Simulation summary

formula & space group & case & method & remark & result \\
\hline
wurtzite aluminum nitride & P63mc, hexagonal & Y_{Al} center, charge +1, spin 1/2, about Cs symmetry, nucleus: Al with 4 N at 1.85 to 1.91 Å, 1.91 Å from the atom with the most spin, mean of 2 alike & PBEsol on HSE06 geometries & - & ²⁷Al C_Q 6.09 MHz; spin-up minus spin-down electron count in the atom's Voronoi cell -0.002 electrons \\
non-polar orthorhombic (Pbcn) Hf0.75Zr0.25O2 with Ba on 3.12% of the cation sites and compensating vacancies on 1.56% of the O sites & - & stress-free, one quasi-random Hf23Zr8BaO63 cell & r2SCAN+rVV10 & - & effective coordination number of oxygen 2.8; mean bond distance of O to its bonded neighbours 2.084 Å \\
monoclinic HfO2 & P21/c & La on Hf's site next to Sn on Hf's site, charge 0, spin 1/2, about C1 symmetry, nucleus: Hf with 7 O at 2.00 to 2.34 Å, 2.17 Å from the atom with the most spin & r2SCAN on HSE06 geometries & the isotropic part lacks core polarization & ¹⁷⁷Hf Fermi contact hyperfine interaction -20.2 MHz; ¹⁷⁷Hf dipolar HFC A_dip (A∥ = A_iso + 2A_dip) -0.80 MHz \\
Zr-O bond-breaking step in wet etching of ZrO2 (modeled by the Zr(OH)3-OZr(OH)3 cluster) by liquid water & - & 4 further explicit waters, in pure water, hydrolysis & LC-ωPBE-D3(BJ)/SMD//B3LYP-D4 & this method missed its lab check; the metal has fewer neighbors than in many solids, so may react far more easily than its film; the metal may hold too few waters; ωB97M-V's barriers on metals are below measured ones; forms with a further bridge, which can be much lower, were left out & activation free energy at 25 °C (largest rise from the reactants or any earlier minimum) 50.3 kJ/mol; log10(k_Eyring/s⁻¹) per bond at 25 °C in pure water 4.0 \\
Zr(CH3)2* + H* → Zr(CH3)* + CH4* at the Si-terminated (021) facet of ZrSi2, Miller indices referred to axes c < a < b & - & - & rev-vdW-DF2 & this method missed its lab check; the saddle is only one stage's, and another may be higher; DFT didn't follow the whole path & activation barrier from reactants adsorbed at infinite separation 1.11 eV \\
amorphous SiO2 with 4.1 OH per nm² & - & Cl atom (in ClOP; bonded to P) of the adsorbed product of the step O-H* + O-POCl2* → (O)2POCl* + HCl (earlier: POCl3 binds at O-H and loses Cl as HCl), coverage 0.69 per nm² & HSE06 ΔSCF on r2SCAN+rVV10 geometries & its lab check passed, but had no case like this; one small patch, and a learned potential made the glass; the surface is metastable, as it has a lower form; the product may have lower forms & Cl 2p3/2 binding energy (referenced to the vacuum level of the adsorbate-free surface, calibrated to one measured line) 206.67 eV \\
monoclinic zirconia & - & La_{Zr}-V_{O}, charge +1, on the O site with 3 Zr at 2.05 to 2.16 Å, atom: Zr with 6 O at 2.04 to 2.16 Å, 2.3 Å from the defect & r2SCAN meta-GGA & - & net Bader charge on Zr in the ground state 2.61 e; change in Zr Bader charge relative to the perfect crystal -0.05 e \\
scandium trialuminide & Pm-3m, cubic & freestanding 1.3-nm-thick (110)-oriented thin film, 9 atomic layers, both faces Al-terminated, with 4.2 F atoms/nm² adsorbed in an ordered layer on the top face & PBEsol on rescaled r2SCAN geometries & this method missed its lab check on elements' work functions & WF (avg. of top and bottom faces) 4.06 eV \\
alpha-gallium nitride & - & B_{Ga}-Ca_{Ga}, charge 0, Cs symmetry, local vibrational mode: the 6th highest of 9, mostly of atoms other than the defect's B, in a phonon gap & r2SCAN meta-GGA & its lab check passed, but had no case like this & harmonic frequency 502 cm^-1; harmonic frequency ω with nitrogen-15 substituted for one nitrogen-14 atom at a distance of 1.54 Å from the defect's boron 493 cm^-1 \\
Pt(MeCp)Me3 adsorbed on Ge(100)-(2×1), with one Cl on each dimer atom & - & coverage 0.78 per nm², intact & r2SCAN+rVV10 & - & shortest nonbonded H···Cl distance between adsorbate H and surface Cl 2.80 Å; largest-magnitude change in Pt-C bond length on adsorption (signed) 0.025 Å \\
interstitially incorporated Pt in amorphous Ru50Zr50 & - & relaxed from the largest voids, mean over sites & RPBE on r2SCAN geometries & not checked against measurements; a learned potential made the glass & heat of solution relative to bulk Pt -1.35 eV; saddle-point energy of the lowest-barrier hop relative to bulk Pt -0.22 eV \\
Hf0.5Zr0.5O2 (Pca2₁) & - & (101) film at -1% biaxial strain, one quasi-random Hf16Zr16O64 cell, lowest unconstrained path found for polarization reversal in 32 formula units & HSE06 on r2SCAN+rVV10 geometries & not checked against measurements & switching barrier E_b 62.9 meV per formula unit \\
an extra Ge atom in amorphous Ta40W35Si25 & - & relaxed from the largest voids, mean over sites & RPBE on r2SCAN geometries & not checked against measurements; a learned potential made the glass; an estimate, as the glass settled further at some sites; the glass settled further at some sites & heat of solution relative to bulk Ge 0.83 eV \\
added Mg atom in a-SiOCN (11% H) & - & charge +1, Fermi level at mid-gap, mean over cells' lowest sites & r2SCAN meta-GGA & not checked against measurements; the glass is a bond-switching model; charge or spin leaves the guest in some cells; the glass settled further in some cells & heat of solution relative to bulk Mg 0.25 eV; solution energy relative to a free Mg atom -1.46 eV \\
gaseous Zn(tBu)2 & - & name: bis(tert-butyl)zinc & binary-encounter-Bethe (BEB) theory on Hartree-Fock orbitals with an ωB97M-V threshold & this method missed its lab check & total electron-impact ionization cross section at the peak 24.5 Å² \\
zinc-blende Si0.5Ge0.5 & F-43m, cubic & Ag_{Si} center, an ordered alloy, charge +1, spin 1, about Cs symmetry, nucleus: Si with 4 Ge at 2.40 Å, 10.05 Å from the atom with the most spin, mean of 2 alike & PBEsol on HSE06 geometries & - & spin-up minus spin-down electron count in the atom's Voronoi cell 0.017 electrons \\